Calculated properties

gas-phase reaction B(NEtMe)3 + NH3 → B(NH2)(NEtMe)2 + HNEtMe by r²SCAN-D4//PBE0-D3(BJ) (remark: not checked against measurements) => ΔH<sub>rxn</sub> at 298 K -0.9 kJ/mol
gas-phase reaction CH2CHCHCHCCH → CH2CHCHCCCH + H by CCSD(T)//PBE0-D3(BJ) (remark: not checked against measurements) => Δ<sub>r</sub>H(298 K) 429.1 kJ/mol
gas-phase reaction Al(C2H5)2F → Al(C2H5)F + C2H5 by ωB97M(2)//PBE0-D3(BJ) (remark: not checked against measurements) => Δ<sub>r</sub>H(298 K) 325.1 kJ/mol
gas-phase reaction Mo(acac)3 → Mo(acac)2(CH3) + CH3C(O)CHCO, acac: acetylacetonate by ωB97M-V//PBE0-D3(BJ) (remark: not checked against measurements) => Δ<sub>r</sub>H(298 K) 312.7 kJ/mol
gas-phase reaction Zn(NEtMe)2 + HF → ZnF(NEtMe) + HNEtMe by r²SCAN-D4//PBE0-D3(BJ) (remark: not checked against measurements) => ΔH<sub>rxn</sub> at 298 K -54.9 kJ/mol
gas-phase reaction PH2(OtBu) → PH2(OH) + Me2C=CH2 by CCSD(T)//PBE0-D3(BJ) (remark: not checked against measurements) => ΔH<sub>rxn</sub> at 298 K 66.1 kJ/mol
the gas-phase reaction SiH2Br2 → SiHBr2 + H by r²SCAN+rVV10//PBE0-D3(BJ) (remark: not checked against measurements) => Δ<sub>r</sub>H(298 K) 354.0 kJ/mol
gas-phase reaction CH3N(CH3)CHO → CH3N(CH2)CHO + H by RPBE//PBE0-D3(BJ) (remark: not checked against measurements) => Δ<sub>r</sub>H(298 K) 359.2 kJ/mol
gas-phase reaction CH3C(CH2)OH → CH3CCH + H2O by PBE0-D3(BJ) (remark: not checked against measurements) => Δ<sub>r</sub>H(298 K) 140.6 kJ/mol, ΔS<sub>reaction</sub> (T = 298 K, P = 1 bar) 149 J/(mol K)
gas-phase reaction Co(Me-amd)2 → Co(Me-amd) + Me-amd, Me-amd: N,N'-dimethylacetamidinate by r²SCAN-D4//PBE0-D3(BJ) (remark: not checked against measurements; a ground state's spin is unsure) => Δ<sub>r</sub>H(298 K) 382.7 kJ/mol
gas-phase reaction RuCpEt(CO)2 + H2O → RuCp(OH)(CO)2 + C2H6 by CCSD(T)//PBE0-D3(BJ) (remark: not checked against measurements) => ΔH<sub>rxn</sub> at 298 K 32.8 kJ/mol
gas-phase reaction Al(CH3)2Cp → Al(CH3) + cyclo[CH(CH3)CHCHCHCH] by ωB97M-V//PBE0-D3(BJ) (remark: not checked against measurements) => Δ<sub>r</sub>H(298 K) 228.8 kJ/mol
gas-phase reaction Ru(tBu-amd)2(CO)2 + NH3 → Ru(NH2)(tBu-amd)(CO)2 + HtBu-amd, tBu-amd: N,N'-di-tert-butylacetamidinato by ωB97M-V//PBE0-D3(BJ) (remark: not checked against measurements) => ΔH<sub>rxn</sub> at 298 K 134.1 kJ/mol, reaction Gibbs energy, Δ<sub>r</sub>G, at T = 298 K and p = 1 bar 109 kJ/mol, reaction Gibbs energy, Δ<sub>r</sub>G, at T = 500 K and p = 1 bar 91 kJ/mol, reaction Gibbs energy, Δ<sub>r</sub>G, at T = 700 K and p = 1 bar 74 kJ/mol
gas-phase reaction AlH(CH3)2 → Al(CH3)2 + H by ωB97M-V//PBE0-D3(BJ) (remark: not checked against measurements) => Δ<sub>r</sub>H(298 K) 362.9 kJ/mol
addition reaction MoO<sub>2</sub>I<sub>2</sub> + H<sub>2</sub> → MoH(O)(OH)I<sub>2</sub> in the gas phase by PBE0-D3(BJ)//ωB97X-D3(BJ) (remark: not checked against measurements) => Δ<sub>r</sub>H(298 K) 22.5 kJ/mol
gas-phase reaction V(OMe)4 + NH3 → V(NH2)(OMe)3 + MeOH by PBE0-D3(BJ) (remark: not checked against measurements) => ΔH<sub>rxn</sub> at 298 K 46.8 kJ/mol, entropy of reaction, ΔS<sub>rxn</sub> (T = 298 K, P = 1 bar) 22 J/(mol K)